C1 Si1 Ti1 W1 (space group R3m, rhombohedral), +2.4% biaxial strain in the (0001) plane; PET-MAD-S 1.6 (machine-learned potential); strain-induced change in total energy 14.35 meV/atom; half-trace of the in-plane stress tensor (compression negative) 7.317 GPa
C$_{2}$H$_{6}$N$_{4}$Se$_{2}$ (space group P2$_{1}$/c, monoclinic); HSE06+D3(BJ); conduction-band effective mass 3.12 mₑ
Al4 Nb1 Ru5 (space group P4/mmm, tetragonal); r2SCAN meta-GGA; incompressibility 224 GPa
ZrNbN (space group P4/nmm); r2SCAN meta-GGA; incompressibility 208 GPa
Li1 Na1 S4 Ta2 (space group P$\bar{3}$m1, trigonal); DFT (PBEsol); incompressibility 90 GPa
Ru1 Ti3 Zn2 (space group P4/mmm, tetragonal); OFR2; calculated energy band gap 0.00 eV
CaNaAuGeS4 (space group C2), -3% biaxial strain in the (010) plane; r2SCAN meta-GGA; calculated energy band gap 1.89 eV
Fe3 Ni5 Pt2 (space group P4/mmm, tetragonal); r2SCAN meta-GGA (remark: doubtful: it includes the strain energy of another functional's geometry); E$_{form}$ -0.08 eV atom⁻¹